According to PBEsol, In2 N5 Sc3 (R-3m, rhombohedral) (+3% biaxial strain in the (0001) plane, other dimensions held) has a mean distance to the nearest neighbour of 2.301 Å, a shortest distance from In to its first shell of neighbours of 2.360 Å and a longest distance from In to its first shell of neighbours of 2.362 Å.